{"compound": "ReO2 (rhenium dioxide)", "space_group": "Pa-3", "method": "GGA-PBE", "magnetic moment [μB per atom]": 0.0}
{"compound": "Li2ZrN2 (lithium zirconium nitride)", "space_group": "P-3m1", "method": "r²SCAN", "magnetic moment [μB per atom]": 0.0}
{"compound": "K4PtAu2", "space_group": "I-42d", "method": "r²SCAN", "magnetic moment [μB per atom]": 0.0}
{"compound": "niobium ruthenium silicide Nb2RuSi", "space_group": "Cmmm", "method": "r²SCAN", "magnetic moment [μB per atom]": 0.0}
{"compound": "LiBa2AlO4", "space_group": "I-4", "method": "r2SCAN+U", "magnetic moment [μB per atom]": 0.0}
{"compound": "FeF4 (iron tetrafluoride)", "space_group": "P21/c", "method": "r²SCAN", "magnetic moment [μB per atom]": 0.0}
{"compound": "potassium cobalt oxide K2Co2O5", "space_group": "C2/m", "method": "r2SCAN+U", "magnetic moment [μB per atom]": 0.0}
{"compound": "RaF2", "space_group": "Fm-3m", "method": "r2SCAN0", "magnetic moment [μB per atom]": 0.0}
{"compound": "Na6PdI8", "space_group": "Fm-3m", "method": "r2SCAN+rVV10", "magnetic moment [μB per atom]": 0.0}
{"compound": "lithium cobalt indium oxide Li2CoInO4", "space_group": "C2/m", "method": "r2SCAN+U", "magnetic moment [μB per atom]": 0.0}
{"compound": "LiHg intermetallic", "space_group": "Fd-3m", "method": "r²SCAN", "magnetic moment [μB per atom]": 0.0}
{"compound": "barium bismuth nitride Ba3BiN", "space_group": "P63/mmc", "method": "r2SCAN+rVV10", "magnetic moment [μB per atom]": 0.0}
{"compound": "MgTe (magnesium telluride)", "space_group": "Pm-3n", "method": "HSEsol", "magnetic moment [μB per atom]": 0.0}
{"compound": "H3BO3 (boric acid)", "space_group": "P6/m", "method": "GGA-PBE", "magnetic moment [μB per atom]": 0.0}
{"compound": "LiTlSe2", "space_group": "I-42d", "method": "r²SCAN", "magnetic moment [μB per atom]": 0.0}
{"compound": "potassium cobalt palladium fluoride K2CoPdF6", "space_group": "R32", "method": "r2SCAN+U", "magnetic moment [μB per atom]": 0.0}
{"compound": "scandium plutonium sulfide ScPuS3", "space_group": "Pnma", "method": "r2SCAN+rVV10", "magnetic moment [μB per atom]": 1.0}
{"compound": "barium cobalt zinc boride BaCo2Zn2B", "space_group": "P4/mmm", "method": "r²SCAN", "magnetic moment [μB per atom]": 0.0}
{"compound": "Li3Cr2O5", "space_group": "P-1", "method": "r2SCAN+U", "remark": "the magnetic order is undecided", "magnetic moment [μB per atom]": 0.5}
{"compound": "LiBa2AuSb2", "space_group": "P-6m2", "method": "r2SCAN+rVV10", "magnetic moment [μB per atom]": 0.0}
{"compound": "NH3I", "space_group": "R-3m", "method": "r2SCAN+D4", "magnetic moment [μB per atom]": 0.0}
{"compound": "AuIn2 intermetallic", "space_group": "P-3m1", "method": "GGA-PBE", "magnetic moment [μB per atom]": 0.0}
{"compound": "Eu2Pt2SiP", "space_group": "P-6m2", "method": "GGA-PBE", "magnetic moment [μB per atom]": 0.0}
{"compound": "beryllium nickel oxide BeNiO3", "space_group": "R3m", "method": "r2SCAN+rVV10", "magnetic moment [μB per atom]": 0.0}